We ran DFT (r2SCAN) on the neutral point defect V(Ti) in Ti2W2N3 [I4/mmm, tetragonal] (35-atom supercell, referenced to the pure elements) and found that its formation energy is 2.7 eV.

When the point defect P(O) in MoOCl3 [C2, monoclinic] (site fraction 1/6) is calculated with MS-PBEl, the net spin magnetic moment per cell is 5 μB and the highest spin magnetic moment among all atomic sites is 0.820 μB.

We ran hybrid DFT (HSE06) on BaRuV2O8(10-10) [P-3m1, trigonal] (4.8 Å thick) and found that its highest spin magnetic moment among all atomic sites is 0.644 μB.

We ran hybrid DFT (HSE06) on a neutral Sn interstitial in Rh4Sn3Sb [Pm] (32-atom cell) (remark: doubtful: a label or description may not fit the structure that was computed) and found that its electronic density of states near the Fermi level (within about 0.4 eV) is 0.299 states/eV per atom.

We ran BEEF-vdW on LaCo2Ga5(010) [Immm, orthorhombic] (13.7 Å thick) and found that its electronic density of states near the Fermi level (within about 0.2 eV) is 0.538 states/eV per atom.

When the point defect P(S) (site 4 of 4) in W3MoS4Se2Te2 [P3m1, trigonal] (site fraction 1/16) is calculated with rVV10 (remark: doubtful), the net spin magnetic moment per cell is 0.226 μB and the highest spin magnetic moment among all atomic sites is 0.028 μB.

When CaRh2GeP [I4mm, tetragonal] is calculated with BEEF-vdW, the mean atomic volume is 17 Å³ per atom.

We ran DFT (PBEsol) on V2NAs [P63/mmc, hexagonal] and found that its mean atomic volume is 11 Å³ per atom.

When GaBiTe2 [R-3m, rhombohedral] is calculated with HISS, the theoretical electronic band gap is 0.5 eV.

When the point defect Mo(Pt) in fluorite-type PtAl2 [Fm-3m, cubic] (site fraction 1/16) is calculated with optB86b-vdW, the electronic density of states near the Fermi level (within about 0.4 eV) is 0.403 states/eV per atom.

When the neutral point defect V(O) (next to 2 Sn) in Ba4CaSn3O12 [Im-3m, cubic] (40-atom supercell, referenced to the pure elements) is calculated with OFR2 (remark: doubtful: it includes the strain energy of another functional's geometry), the formation energy is -0.1 eV.

When Cu2SiS3(010) [Fdd2, orthorhombic] (16.5 Å thick) is calculated with HSE12s, the electron affinity (EA) is 4.0 eV.

We ran PBEsol+SOC on the neutral point defect H(i) in Fr2Na3Br5 [C2/m, monoclinic] (calculated in a cell of 30 atoms) (remark: doubtful: differences from other cells or methods may come from unequal k-meshes, smearings or other settings) and found that its highest spin magnetic moment among all atomic sites is 0.308 μB.

When Rb2OsO4 [I-42m] is calculated with OFR2, the E_form is -1.3 eV atom⁻¹.

We ran DFT (PBEsol) on BaSrCd2Cr4O16 [P-4m2] and found that its mean atomic volume is 15 Å³ per atom.

We ran PET-MAD-S 1.6+D3(BJ) (machine-learned potential) on Ca2Sn2SeS3 [I4/mmm, tetragonal] and found that its E_form is -1.5 eV atom⁻¹.

When Ti3Rh4Ni [P4/mmm, tetragonal] is calculated with DFT (PBEsol), the mean atomic volume is 14 Å³ per atom.

We ran DFT (r2SCAN) on Zr3Co2PtAl3(10-10) [P-62m, hexagonal] (18.0 Å thick) and found that its electronic density of states near the Fermi level (within about 0.2 eV) is 0.660 states/eV per atom.

We ran DFT (PBEsol) on Li substituting for Mg in MgHf2In3 [Cmmm] (1 in 6) and found that its ΔE_sub is -0.2 eV.

When WMo2S5Te [Cm] is calculated with DFT (PBEsol) (remark: doubtful: it includes the strain energy of another functional's geometry), the E_form is -0.8 eV atom⁻¹.

We ran DFT (PBEsol) on the (110) surface of ScNi2Al [Fm-3m] (8.5 Å film) and found that its γ_surf is 1.7 J/m2.

When Ag2CrGaF8 [Cmmm, orthorhombic] is calculated with PET-OMat-S (machine-learned potential) (remark: without LO-TO splitting), the highest optical phonon frequency at Γ is 531 cm^-1.

When Tl2TiO3 [Pnma, orthorhombic] is calculated with DFT (r2SCAN), the mean atomic volume is 20 Å³ per atom.

When the (001) surface of Np2Se5 [P42/nmc] (15.5 Å film) is calculated with v2-sregTM (remark: doubtful: the k-mesh, or the interpolation on it, may be too coarse), the highest spin magnetic moment among all atomic sites is 3.452 μB.

When a neutral Cu interstitial in CdZn3Te4 [R3m] (32-atom cell, from the pure elements) is calculated with hybrid DFT (HSE06) (remark: doubtful: it includes the strain energy of another functional's geometry), the formation energy is 2.2 eV.

We ran hybrid DFT (HSE06) on CoNi4Cu(101) [P4/mmm, tetragonal] (4.8 Å thick) (remark: doubtful: the cells may be in different spin or electronic states, so their differences needn't come from the stated change) and found that its total magnetic moment per atom is 1.0 μ_B/atom.

When W2Mo3(110) [I4/mmm, tetragonal] (8.9 Å thick) is calculated with DFT (PBEsol), the electronic density of states near the Fermi level (within about 0.2 eV) is 0.817 states/eV per atom.

When Ag substituting for In in Pt9ZnIn2 [P4/mmm] (1 in 4) is calculated with MS1, the electronic density of states near the Fermi level (within about 0.4 eV) is 0.762 states/eV per atom.

When the point defect Si(O) (4-fold site) in M'-type GdTaO4 (site fraction 1/16) is calculated with DFT (r2SCAN), the net spin magnetic moment per cell is 28 μB and the highest spin magnetic moment among all atomic sites is 6.753 μB.

We ran WC on the (10-11) surface of La2CuAl6Si4 [R-3m] (10.8 Å film) and found that its electronic density of states near the Fermi level (within about 0.2 eV) is 0.346 states/eV per atom.

When BaSr2Mg2In2(11-20) [R-3m, rhombohedral] (13.0 Å thick) is calculated with DFT (PBEsol), the γ_surf is 0.7 J/m2.

We ran DFT (r2SCAN) on Sn3GeSi2(010) [Cm, monoclinic] (8.5-Å-thick slab passivated with hydrogen) and found that its distance between the slab's top and bottom atomic planes, not counting H is 6.574 Å and its minimum interatomic distance excluding H atoms is 2.385 Å.